{"formula": "Ni2Zn", "sg": "Pnma", "xc": "r²SCAN", "magnetization M [μB per atom]": 0.13}
{"formula": "Li4FeAlO6", "sg": "C2", "xc": "r2SCAN+U", "magnetization M [μB per atom]": 0.00}
{"formula": "Ti4V3Mn5", "sg": "#38", "xc": "r²SCAN", "magnetization M [μB per atom]": 0.34}
{"formula": "TlMnBr2F", "sg": "P4/mmm", "xc": "r2SCAN+U+rVV10", "magnetization M [μB per atom]": 0.00}
{"formula": "TlAl2Br8", "sg": "#12", "xc": "r2SCAN+rVV10", "magnetization M [μB per atom]": 0.06}
{"formula": "PuPt4Ag", "sg": "#216", "xc": "r²SCAN", "magnetization M [μB per atom]": 0.00}
{"formula": "Ni3Co3Te8", "sg": "#166", "xc": "r²SCAN", "magnetization M [μB per atom]": 0.00}
{"formula": "Rb2U3NpO12", "sg": "#166", "xc": "r²SCAN", "magnetization M [μB per atom]": 0.06}
{"formula": "Co4Ni15Cu", "sg": "P4/mmm", "xc": "r²SCAN", "magnetization M [μB per atom]": 0.91}
{"formula": "FrLaMnTe3", "sg": "Cmcm", "xc": "r2SCAN+rVV10", "magnetization M [μB per atom]": 0.00}
{"formula": "Pu2Ni17", "sg": "#194", "xc": "r²SCAN", "magnetization M [μB per atom]": 0.06}
{"formula": "VPd6Cd", "sg": "#123", "xc": "r²SCAN", "magnetization M [μB per atom]": 0.00}
{"formula": "MgPt4", "sg": "#87", "xc": "r²SCAN", "magnetization M [μB per atom]": 0.09}
{"formula": "CsLiPuTe3", "sg": "Cmcm", "xc": "r2SCAN+rVV10", "magnetization M [μB per atom]": 0.00}
{"formula": "TlEu2Br6", "sg": "#162", "xc": "r2SCAN+rVV10", "magnetization M [μB per atom]": 1.44}
{"formula": "Tl2WOF5", "sg": "#107", "xc": "r2SCAN+U+rVV10", "magnetization M [μB per atom]": 0.11}
{"formula": "V2Fe2Co2GaAl", "sg": "P-4m2", "xc": "r²SCAN", "magnetization M [μB per atom]": 0.00}
{"formula": "CaMn3Ga4O12", "sg": "#204", "xc": "r2SCAN+U", "magnetization M [μB per atom]": 0.55}
{"formula": "Hf2Fe", "sg": "#140", "xc": "r²SCAN", "magnetization M [μB per atom]": 0.00}
{"formula": "BaCrTeO6", "sg": "#5", "xc": "r²SCAN", "magnetization M [μB per atom]": 0.00}
{"formula": "VPd2Pt3", "sg": "#11", "xc": "r²SCAN", "magnetization M [μB per atom]": 0.00}
{"formula": "Na4CuO3", "sg": "Cc", "xc": "r2SCAN+U", "magnetization M [μB per atom]": 0.12}
{"formula": "NH4VBr3", "sg": "#173", "xc": "r2SCAN+U+rVV10", "magnetization M [μB per atom]": 0.00}
{"formula": "Fr2AgPbF6", "sg": "Fm-3m", "xc": "r²SCAN", "magnetization M [μB per atom]": 0.00}